Simulation summary

Formula	System	Theory	Remark	Fermi-referenced Ir 4f7/2 XPS binding energy calibrated to a single measured peak [eV]	XPS chemical shift of Ir 4f7/2 from the substrate component [eV]
Ir(111) with a quarter monolayer of O adsorbed at fcc hollows in a (2×2) pattern	surface Ir atom (bonded to H and 9 Ir; 1.2 Å below the adsorbate-free surface's top heavy atom; one of 2 alike) beside intact adsorbed Ta(NMe2)5, adsorbed at a surface density of 0.98 × 10¹⁴ per cm²	RPBE ΔSCF on r²SCAN+rVV10 geometries	its lab check passed, but had no case like this; at best metastable, as a reacted form is lower	60.29	-0.51